First-principles data

DFT-HSE06 run on RbTl₂SeF [P2₁/m] finished: calculated band-gap energy = 1.4 eV
r2SCAN shifted to the HSE06 gap run on Cu₂ZnSiTe₂S₂ [Fmm2] finished: a-axis refractive index at 589 nm = 2.84, n (E ∥ b, λ = 589 nm) = 3.22, refractive index along the c axis at 589 nm = 3.34
DFT-r2SCAN run on MgPtSbO₆ [P3̄1c], Mössbauer signal from 121Sb nuclei finished: Sb isomer shift relative to InSb = 6.87 mm/s, Sb quadrupole coupling constant = -3.30 mm/s, antimony electric field gradient (Vzz) = 7.53 ×10²¹ V/m², electric field gradient asymmetry η at the antimony nucleus = 0.00
DFT-r2SCAN run on CsIrPbH₆ [P3m1] finished: mean atoms-in-molecules (AIM) basin volume for Cs = 39.0 Å^3, mean atoms-in-molecules (AIM) basin volume for Ir = 20.9 Å^3, mean atoms-in-molecules (AIM) basin volume for Pb = 28.5 Å^3, mean atoms-in-molecules (AIM) basin volume for H = 8.7 Å^3
r2SCAN+U+rVV10 run on RbVI₃ [P6₃cm] finished: net spin moment = 0.0 μ_B/atom
DFT-r2SCAN run on BaCo₂Ga₃ [Cmcm] finished: net spin moment = 0.0 μ_B/atom
DFT-r2SCAN run on Ca₂Ag₅Al₅ [Pmmm] finished: dip position in the reflection spectrum = 670 nm, dip reflectivity R_dip = 52 %
DFT-r2SCAN run on Rb₆O [P6₃/m] finished: calculated band-gap energy = 0.0 eV